{"compound": "the reaction MoH2* + H* → MoH* + H2* on Mo(111)", "method": "harmonic transition-state theory on RPBE//rev-vdW-DF2", "log10 of the forward rate coefficient in s⁻¹ per surface site at 200 °C, for unit coverages of the reactants": 2.5, "log10 of the forward rate coefficient in s⁻¹ per surface site at 300 °C, for unit coverages of the reactants": 4.5, "log10 of the forward rate coefficient in s⁻¹ per surface site at 400 °C, for unit coverages of the reactants": 6.0}
{"compound": "reaction Sc(acac)* → Sc* + acac* on Al/Sc-terminated Al3Sc(111)", "system": "acac: acetylacetonate", "method": "harmonic transition-state theory on rev-vdW-DF2", "remark": "this method missed its lab check on barriers; an earlier saddle may be higher", "log10 of the forward rate coefficient in s⁻¹ at 200 °C": -6.4, "log10 of the forward rate coefficient in s⁻¹ at 300 °C": -3.1, "log10 of the forward rate coefficient in s⁻¹ at 400 °C": -0.8, "300 °C reverse rate constant per site at unit coverages, log10(k/s⁻¹)": 8.7}
{"compound": "the reaction Ru(CH3)F4* + H* → RuF4* + CH4* on Ru(0001)", "method": "harmonic transition-state theory on optB88-vdW//rev-vdW-DF2", "remark": "the same calculation in rev-vdW-DF2 missed its lab check on barriers", "log10 of the forward rate coefficient in s⁻¹ per surface site at 200 °C, for unit coverages of the reactants": -0.7, "log10 of the forward rate coefficient in s⁻¹ per surface site at 300 °C, for unit coverages of the reactants": 1.8, "log10 of the forward rate coefficient in s⁻¹ per surface site at 400 °C, for unit coverages of the reactants": 3.6, "300 °C reverse rate constant per site at unit coverages, log10(k/s⁻¹)": -2.0}
{"compound": "fragmentation of Rh(211)-bound SiH2OC(CF3)(CHC(CF3)(O)) into SiH2 and hexafluoroacetylacetonate (hfac) adsorbates", "system": "hfac: hexafluoroacetylacetonate", "method": "harmonic transition-state theory on r2SCAN+rVV10//rev-vdW-DF2", "remark": "the same calculation in rev-vdW-DF2 missed its lab check on barriers; the slab's lower magnetic state isn't used; further bonds break past the saddle", "log10 of the forward rate coefficient in s⁻¹ at 200 °C": 11.0, "log10 of the forward rate coefficient in s⁻¹ at 300 °C": 11.2, "log10 of the forward rate coefficient in s⁻¹ at 400 °C": 11.4, "300 °C reverse rate constant per site at unit coverages, log10(k/s⁻¹)": 8.2}
{"compound": "dissociation of adsorbed cyclo[CCHCHCHCHCH] into cyclo[CCCHCHCHCH]* and H* on Ir(111)", "method": "harmonic transition-state theory on RPBE//rev-vdW-DF2", "log10 of the forward rate coefficient in s⁻¹ at 200 °C": 9.1, "log10 of the forward rate coefficient in s⁻¹ at 300 °C": 10.0, "log10 of the forward rate coefficient in s⁻¹ at 400 °C": 10.6, "300 °C reverse rate constant per site at unit coverages, log10(k/s⁻¹)": 5.5}
{"compound": "the reaction Co(CH3N(CH2)CH2CH2N(CH3)CH3)* → Co* + CH3N(CH2)CH2CH2N(CH3)CH3* on Al/Co-terminated CoAl(110)", "method": "harmonic transition-state theory on rev-vdW-DF2", "remark": "this method missed its lab check on barriers; the program warned about an electronic state; DFT didn't follow the whole path; the saddle is mainly another motion than the bond's breaking", "log10 of the forward rate coefficient in s⁻¹ at 200 °C": -1.9, "log10 of the forward rate coefficient in s⁻¹ at 300 °C": 0.8, "log10 of the forward rate coefficient in s⁻¹ at 400 °C": 2.8, "300 °C reverse rate constant per site at unit coverages, log10(k/s⁻¹)": 3.3}
{"compound": "formation of Ta(NH2)(HI)I3* from Ta(NH3)I4* on the N-terminated (10-11) facet of ε-phase TaN", "method": "harmonic transition-state theory on optB88-vdW//rev-vdW-DF2", "remark": "the same calculation in rev-vdW-DF2 missed its lab check on barriers; only an estimate, as no saddle converged", "log10 of the forward rate coefficient in s⁻¹ at 200 °C": -5.6, "log10 of the forward rate coefficient in s⁻¹ at 300 °C": -2.3, "log10 of the forward rate coefficient in s⁻¹ at 400 °C": 0.0, "log10 of the reverse rate constant in s⁻¹ at 300 °C": 5.8}
{"compound": "CHCHCH2O* → CCHCH2O* + H* on Co(0001)", "method": "harmonic transition-state theory on rev-vdW-DF2", "remark": "this method missed its lab check on barriers", "log10 of the forward rate coefficient in s⁻¹ at 200 °C": 11.4, "log10 of the forward rate coefficient in s⁻¹ at 300 °C": 11.7, "log10 of the forward rate coefficient in s⁻¹ at 400 °C": 12.0, "300 °C reverse rate constant per site at unit coverages, log10(k/s⁻¹)": 8.6}
{"compound": "Mo(HCl)(NH2)* → Mo(NH2)* + HCl* on the Mo/N-terminated β-Mo2N(001) surface", "method": "harmonic transition-state theory on rev-vdW-DF2", "remark": "this method missed its lab check on barriers; only an estimate, as no saddle converged; further bonds break past the saddle", "log10 of the forward rate coefficient in s⁻¹ at 200 °C": 9.2, "log10 of the forward rate coefficient in s⁻¹ at 300 °C": 9.9, "log10 of the forward rate coefficient in s⁻¹ at 400 °C": 10.4, "300 °C reverse rate constant per site at unit coverages, log10(k/s⁻¹)": 10.2}
{"compound": "surface reaction MoCl4(ads) + SiI3(ads) → MoCl3(ads) + SiClI3(ads) on Si-terminated Mo3Si(110)", "method": "harmonic transition-state theory on RPBE//rev-vdW-DF2", "log10 of the forward rate coefficient in s⁻¹ per surface site at 200 °C, for unit coverages of the reactants": 0.4, "log10 of the forward rate coefficient in s⁻¹ per surface site at 300 °C, for unit coverages of the reactants": 2.6, "log10 of the forward rate coefficient in s⁻¹ per surface site at 400 °C, for unit coverages of the reactants": 4.1, "300 °C reverse rate constant per site at unit coverages, log10(k/s⁻¹)": 1.3}
{"compound": "Rh(cyclo[CCHCHCHCH])* → Rh* + cyclo[CCHCHCHCH]* on Al/Rh-terminated RhAl(110)", "method": "harmonic transition-state theory on RPBE//rev-vdW-DF2", "remark": "the saddle has no imaginary mode on a rigid slab", "log10 of the forward rate coefficient in s⁻¹ at 200 °C": 5.5, "log10 of the forward rate coefficient in s⁻¹ at 300 °C": 6.8, "log10 of the forward rate coefficient in s⁻¹ at 400 °C": 7.7, "300 °C reverse rate constant per site at unit coverages, log10(k/s⁻¹)": 12.5}
{"compound": "reaction SiH3Cl* → SiH2Cl* + H* on Si-terminated CoSi2(111) precovered with 5.4 SiCl per nm²", "system": "1.12 nm² surface supercell", "method": "harmonic transition-state theory on rev-vdW-DF2", "remark": "this method missed its lab check on clean surfaces' barriers; DFT didn't follow the whole path", "log10 of the forward rate coefficient in s⁻¹ at 200 °C": 4.5, "log10 of the forward rate coefficient in s⁻¹ at 300 °C": 5.6, "log10 of the forward rate coefficient in s⁻¹ at 400 °C": 6.5, "300 °C reverse rate constant per site at unit coverages, log10(k/s⁻¹)": 2.0}
{"compound": "AlH3Br* → AlH3* + Br* on W(110)", "method": "harmonic transition-state theory on optB88-vdW//rev-vdW-DF2", "remark": "the same calculation in rev-vdW-DF2 missed its lab check on barriers", "log10 of the forward rate coefficient in s⁻¹ at 200 °C": 6.7, "log10 of the forward rate coefficient in s⁻¹ at 300 °C": 7.6, "log10 of the forward rate coefficient in s⁻¹ at 400 °C": 8.2, "300 °C reverse rate constant per site at unit coverages, log10(k/s⁻¹)": 5.5}
{"compound": "the reaction C2H5* → CH3CH* + H* on Al-terminated Al3Ta(110)", "method": "harmonic transition-state theory on RPBE//rev-vdW-DF2", "log10 of the forward rate coefficient in s⁻¹ at 200 °C": -6.4, "log10 of the forward rate coefficient in s⁻¹ at 300 °C": -3.2, "log10 of the forward rate coefficient in s⁻¹ at 400 °C": -0.9, "300 °C reverse rate constant per site at unit coverages, log10(k/s⁻¹)": 3.0}
{"compound": "CH3C(CH3)OH* → CH3C(CH3)O* + H* on Ni(111)", "method": "harmonic transition-state theory on RPBE//rev-vdW-DF2", "log10 of the forward rate coefficient in s⁻¹ at 200 °C": 7.4, "log10 of the forward rate coefficient in s⁻¹ at 300 °C": 8.4, "log10 of the forward rate coefficient in s⁻¹ at 400 °C": 9.1, "300 °C reverse rate constant per site at unit coverages, log10(k/s⁻¹)": 4.0}
{"compound": "reaction TiI* + H* → Ti* + HI* on N/Ti-terminated TiN(100)", "method": "harmonic transition-state theory on optB88-vdW//rev-vdW-DF2", "remark": "the same calculation in rev-vdW-DF2 missed its lab check on barriers; no saddle, and the path may rise further", "log10 of the forward rate coefficient in s⁻¹ per surface site at 200 °C, for unit coverages of the reactants": -10.9, "log10 of the forward rate coefficient in s⁻¹ per surface site at 300 °C, for unit coverages of the reactants": -6.6, "log10 of the forward rate coefficient in s⁻¹ per surface site at 400 °C, for unit coverages of the reactants": -3.6}
{"compound": "the reaction CHOH* → HCO* + H* on Cu(111)", "method": "harmonic transition-state theory on rev-vdW-DF2", "remark": "this method missed its lab check on barriers", "log10 of the forward rate coefficient in s⁻¹ at 200 °C": 7.8, "log10 of the forward rate coefficient in s⁻¹ at 300 °C": 8.7, "log10 of the forward rate coefficient in s⁻¹ at 400 °C": 9.4, "300 °C reverse rate constant per site at unit coverages, log10(k/s⁻¹)": 6.0}
{"compound": "surface reaction Al(CH3CH(CH2)CH3)3Cl(ads) → Al(CH3CH(CH2)CH3)3(ads) + Cl(ads) on Al3Ti(110) with Al termination", "method": "harmonic transition-state theory on r2SCAN+rVV10//rev-vdW-DF2", "remark": "the same calculation in rev-vdW-DF2 missed its lab check on barriers; only an estimate, as no saddle converged", "log10 of the forward rate coefficient in s⁻¹ at 200 °C": 7.1, "log10 of the forward rate coefficient in s⁻¹ at 300 °C": 8.2, "log10 of the forward rate coefficient in s⁻¹ at 400 °C": 8.9, "300 °C reverse rate constant per site at unit coverages, log10(k/s⁻¹)": 9.1}
{"compound": "CHNH_ads → CNH_ads + H_ads on silicon-terminated TiSi2(111) with the C54 structure", "method": "harmonic transition-state theory on rev-vdW-DF2", "remark": "this method missed its lab check on barriers", "log10 of the forward rate coefficient in s⁻¹ at 200 °C": 0.2, "log10 of the forward rate coefficient in s⁻¹ at 300 °C": 2.5, "log10 of the forward rate coefficient in s⁻¹ at 400 °C": 4.1}
{"compound": "reaction Ti(N(CH3)2)2* + H* → Ti(N(CH3)2)* + HN(CH3)2* on Si/Ti-terminated Ti5Si3(0001)", "method": "harmonic transition-state theory on optB88-vdW//rev-vdW-DF2", "remark": "the same calculation in rev-vdW-DF2 missed its lab check on barriers; the program warned about an electronic state; the saddle is only one stage's, and another may be higher; DFT didn't follow the whole path", "log10 of the forward rate coefficient in s⁻¹ per surface site at 200 °C, for unit coverages of the reactants": -9.5, "log10 of the forward rate coefficient in s⁻¹ per surface site at 300 °C, for unit coverages of the reactants": -5.4, "log10 of the forward rate coefficient in s⁻¹ per surface site at 400 °C, for unit coverages of the reactants": -2.5, "300 °C reverse rate constant per site at unit coverages, log10(k/s⁻¹)": 9.8}
{"compound": "reaction MoO2Cl2* + SiCl3* → MoO2Cl* + SiCl4* on Mo/Si-terminated tetragonal MoSi2(110)", "method": "harmonic transition-state theory on r2SCAN+rVV10//rev-vdW-DF2", "remark": "the same calculation in rev-vdW-DF2 missed its lab check on barriers", "log10 of the forward rate coefficient in s⁻¹ per surface site at 200 °C, for unit coverages of the reactants": 4.2, "log10 of the forward rate coefficient in s⁻¹ per surface site at 300 °C, for unit coverages of the reactants": 5.8, "log10 of the forward rate coefficient in s⁻¹ per surface site at 400 °C, for unit coverages of the reactants": 6.9, "300 °C reverse rate constant per site at unit coverages, log10(k/s⁻¹)": 10.1}
{"compound": "the reaction SiCl2CH3* → SiClCH3* + Cl* on Si-terminated PtSi(011) (axes b < a < c)", "method": "harmonic transition-state theory on rev-vdW-DF2", "remark": "this method missed its lab check on barriers", "log10 of the forward rate coefficient in s⁻¹ at 200 °C": 8.5, "log10 of the forward rate coefficient in s⁻¹ at 300 °C": 9.2, "log10 of the forward rate coefficient in s⁻¹ at 400 °C": 9.7, "300 °C reverse rate constant per site at unit coverages, log10(k/s⁻¹)": 7.1}
{"compound": "the reaction CHCHCCHCH* → CHCHC* + C2H2* on Si-terminated NiSi2(111)", "method": "harmonic transition-state theory on rev-vdW-DF2", "remark": "this method missed its lab check on barriers", "log10 of the forward rate coefficient in s⁻¹ at 200 °C": -5.3, "log10 of the forward rate coefficient in s⁻¹ at 300 °C": -2.1, "log10 of the forward rate coefficient in s⁻¹ at 400 °C": 0.2, "300 °C reverse rate constant per site at unit coverages, log10(k/s⁻¹)": 5.9}
{"compound": "reaction Co(cyclo[CCHCHCHCH])(Cp)* → Co(Cp)* + cyclo[CCHCHCHCH]* on Co/Si-terminated CoSi(100)", "method": "harmonic transition-state theory on r2SCAN+rVV10//rev-vdW-DF2", "remark": "the same calculation in rev-vdW-DF2 missed its lab check on barriers; the energy of spin polarization is rev-vdW-DF2's; the slab's lower magnetic state isn't used", "log10 of the forward rate coefficient in s⁻¹ at 200 °C": 2.9, "log10 of the forward rate coefficient in s⁻¹ at 300 °C": 4.7, "log10 of the forward rate coefficient in s⁻¹ at 400 °C": 6.0, "300 °C reverse rate constant per site at unit coverages, log10(k/s⁻¹)": 1.4}